First-principles data

At the DFT (LDA) level, triclinic C38H40Cl6N6O2S2 (space group P-1, No. 2) (remark: doubtful: the cell isn't fully relaxed) shows a hole mass (harmonic mean over directions) of 0.783 m_e.
According to DFT (r2SCAN), orthorhombic Co4 Fe1 Ru1 (space group Pmmm, No. 47) (constrained to the RuFeIr4 lattice) has a density of states within about 0.2 eV of the Fermi level of 0.934 states/eV per atom, a spin polarisation near the Fermi level of -45.89 % and a largest spin moment on one atom of 3.109 μB.
At the r²SCAN+D3(BJ) level, C2N2O6S2 (space group C2/c) (at 6 GPa) shows a longest distance from C to its first shell of neighbours of 1.294 Å and a change in volume of -17.87 %.
According to DFT (LDA), orthorhombic Ba2 Ge1 Si3 (space group Imm2, No. 44) has a density of states within about 0.2 eV of the Fermi level of 0.520 states/eV per atom.